First-principles data

harmonic transition-state theory on r2SCAN+rVV10//rev-vdW-DF2 run on RuOF4(ads) → RuOF3(ads) + F(ads) on the Ru(0001) surface (remark: the same calculation in rev-vdW-DF2 missed its lab check on barriers) finished: log10 of the forward rate constant in s⁻¹ at 200 °C = 10.1, log10 of the forward rate constant in s⁻¹ at 300 °C = 10.7, log10 of the forward rate constant in s⁻¹ at 400 °C = 11.1, log10(k_rev/s⁻¹) at 300 °C, per site at unit coverages = 5.9, log₁₀ of the surface reaction probability per collision from the gas phase at 300 °C = 0.0
harmonic transition-state theory on r2SCAN+rVV10//rev-vdW-DF2 run on MoOF4(ads) → MoF4(ads) + O(ads) on the Mo(321) surface (remark: the same calculation in rev-vdW-DF2 missed its lab check on barriers; it probably has a faster way to split; no saddle, as the path falls straight to the products) finished: log10 of the forward rate constant in s⁻¹ at 200 °C = 11.3, log10 of the forward rate constant in s⁻¹ at 300 °C = 11.5, log10 of the forward rate constant in s⁻¹ at 400 °C = 11.6, log10(k_rev/s⁻¹) at 300 °C, per site at unit coverages = 1.3, log₁₀ of the surface reaction probability per collision from the gas phase at 300 °C = 0.0